| Crystal | Space group | Theory | Result |
|---|---|---|---|
| Fe3PdPtNi7 | Pmmm | PBEsol | K0 224 GPa |
| C6H8Cl2N2Pd | P2/c | LAK | CBM effective mass 1.66 m₀ |
| SrSc2O4 | C2/m | r2SCAN | CBM effective mass 1.86 m₀ |
| BaZnIn6 | P4/mmm | PET-MAD-S 1.6 (machine-learned potential) | K0 43 GPa |